First-principles data

r2SCAN+rVV10//rev-vdW-DF2 predicts that dissociation of adsorbed Mo(CO)₆ into adsorbed Mo(CO)₅ and CO on the Si-terminated (112) surface of tetragonal MoSi₂ carrying 4.8 I atoms per nm² (supercell area of 1.65 nm²) (remark: the same calculation in rev-vdW-DF2 missed its lab check on clean surfaces' barriers; it binds differently on the clean surface) has a change in transition-state energy from the clean surface, with both energies relative to the gas of 0.63 eV. LAK on r2SCAN geometries gives a Zn atom (bonded to 4 O; 2.76 Å from the defect) at interstitial H (charge +1; as a hydroxyl; nearest metals Zn at 2.3 Å, Zn at 2.4 Å, Zn at 2.8 Å, Zn at 2.8 Å and Zn at 2.8 Å) in amorphous indium-zinc oxide (1:5 In:Zn) (remark: such values missed their lab check; a learned potential made the glass) a nuclear quadrupole coupling constant C_Q of ⁶⁷Zn of 24.4 MHz. rev-vdW-DF2 gives CH3OH adsorbed on Ru(0001) precovered with 1.3 hfac per nm² (1.59 nm² cell, hfac: hexafluoroacetylacetonate) a Bader charge on the adsorbate (net) of 0.10 e, an adsorbate-induced work function change of -0.32 eV and a maximum harmonic vibrational wavenumber of the adsorbate of 3239 cm^-1. RPBE on r2SCAN geometries gives Rh migration by the vacancy mechanism in Ti2AlC (P63/mmc) (on Al's site, paired with a vacancy of Al) (remark: not checked against measurements) an impurity–vacancy binding energy (positive if attractive) of 0.23 eV. optB86b-vdW gives a parallel bilayer of GaSe-type InS on SnSe2 in AbC CaaC stacking (stacking notation starts at the bottom, capitals mark anions, common in-plane lattice imposed on the layers) (remark: not checked against measurements) an out-of-plane potential difference (top minus bottom, in vacuum) of 10.3 mV. r2SCAN ΔSCF on r2SCAN+rVV10 geometries gives a surface Hf atom (bonded to 6 O, and to O of the adsorbate; 1.0 Å below the adsorbate-free surface's top heavy atom) beside intact adsorbed hexafluoroacetylacetone (enol) on hydroxylated (001) surface of monoclinic HfO₂ with 7.6 bridging OH groups per nm² (adsorbate coverage of 0.95 per nm²) (remark: its lab check passed, but had no case like this; its calibration, in a metal, may not carry over; at best metastable, as a reacted form is lower; less sure for a transition metal in a compound) a BE(Hf 4f7/2) relative to E_vac of the surface prior to adsorption (single-line experimental calibration) of 21.38 eV. r2SCAN with a full core hole predicts that an O atom (neighbours Ga at 1.85 Å (which has 4 O), Zn at 1.91 Å (4 O), In at 2.23 Å (5 O), In at 2.24 Å (6 O); 3.13 Å from the defect) at an O vacancy (charge +2; the missing O was bonded to 1 In and 2 Ga; nearest metals Ga at 1.7 Å, Ga at 2.2 Å, In at 2.3 Å, Zn at 3.1 Å and In at 3.3 Å) in a-InGaZnO (In:Ga:Zn = 2:1:1) (spectrum broadened by 1 eV, photon energies calibrated using the experimental ZnO peak) (remark: such values missed their lab check; a learned potential made the glass; includes a lasting rearrangement of the glass) has a leading-edge position of the O K-edge XAS at σ_abs = 0.25 Mb of 532.25 eV, a centre of gravity of the oxygen K-edge X-ray absorption spectrum over 528–548 eV of 538.86 eV, an O K-edge XAS peak position (1st of 5 peaks) of 533.8 eV, an O K-edge absorption peak energy (2nd of 5 peaks) of 536.2 eV, an O K-edge XAS peak energy E_peak (3rd of 5) of 538.1 eV and an O K-edge XAS peak position (4th of 5 peaks) of 542.2 eV. HSE06 gives interstitial H near the interface of HfO2/SiO2 on Si(110) (0.6 Å into the Si from interface 1, the upper (110) face of Si against SiO2, bonded to 1 Si at charge +1, bonded to 1 Si at charge -1) (remark: one site in one model; one charge is only metastable; this method missed its lab check) an E_t − E_v (+1/0), Si of 1.29 eV, a (+1/0) charge transition level below the CBM of Si of -0.17 eV, a (+1/0) charge transition level above the VBM of amorphous SiO₂ of 4.83 eV, a conduction band minimum of amorphous SiO₂ minus the (+1/0) charge transition level of 2.64 eV, a (+1/0) charge transition level above the VBM of amorphous HfO₂ of 4.15 eV and a conduction band minimum of amorphous HfO₂ minus the (+1/0) charge transition level of 1.41 eV. r2SCAN+rVV10 predicts that the Ir(001)/P4mm-PbZr₀.₅Ti₀.₅O₃(001)/Ir(001) junction in short circuit (17 cation planes thick, ending in (Zr,Ti)O2, ordered alloy, fcc Ir strained to fit the film, abrupt single-domain model, planes counted from the interface that the polarization points away from) (remark: not checked against measurements) has a layer-resolved out-of-plane cation–anion polar shift (cation layer 7) of 0.32 Å, a layer-resolved out-of-plane cation–anion polar shift (cation layer 8) of 0.42 Å, a layer-resolved out-of-plane cation–anion polar shift (cation layer 9) of 0.32 Å, a layer-resolved out-of-plane cation–anion polar shift (cation layer 10) of 0.42 Å, a layer-resolved out-of-plane cation–anion polar shift (cation layer 11) of 0.32 Å and a layer-resolved out-of-plane cation–anion polar shift (cation layer 12) of 0.42 Å. PBEsol on HSE06 geometries predicts that Ge on Y's site next to a vacancy of O in cubic Y2O3 (Ia-3) (charge 0, spin 1/2, on the Y site with 6 O at a mean 2.28 Å, about C1 symmetry, nucleus: O with 4 Y at 2.21 to 2.35 Å, 3.86 Å from the atom with the most spin) (remark: this charge is never the stable one; the sign means little, as η is near 1) has a ¹⁷O C_Q of 0.78 MHz. r2SCAN+rVV10 predicts that a freestanding HfO₂ membrane with (111) faces and 6 cation layers, derived from the monoclinic P21/c polymorph (bare, doped with 1 Al for Hf and 1 interstitial H per 49 Å² cell, dopants in the middle layers) (remark: not checked against measurements) has a dopant-induced mean bond-vector change of cation layer 1 (counted from each surface and averaged over both faces) of 0.03 Å, a dopant-induced mean bond-vector change of cation layer 2 (counted from each surface and averaged over both faces) of 0.05 Å and a dopant-induced mean bond-vector change of cation layer 3 (counted from each surface and averaged over both faces) of 0.17 Å. HSE06 on r2SCAN geometries gives an In atom (neighbours O at 2.14, 2.14, 2.21, 2.23, 2.26 and 2.29 Å; nearest metal Zn at 3.02 Å; 4.92 Å from the defect) at an O vacancy with one H 3.3 Å away (charge 0; as H on metal; the missing O was bonded to 1 In and 2 Zn; the metals nearest to the vacant site are In at 2.0 Å, In at 2.0 Å, In at 2.6 Å, In at 2.7 Å and In at 3.8 Å) in amorphous indium-zinc oxide (2:1 In:Zn) (remark: a learned potential made the glass; it may ionize in a larger cell; this form is never the stable one in HSE06) a s-like net spin within the atom's PAW radius of 0.003 electrons, a l = 1 projected spin population in the atom's PAW augmentation sphere of 0.002 electrons and a d-orbital spin population in the atom's PAW sphere of 0.001 electrons.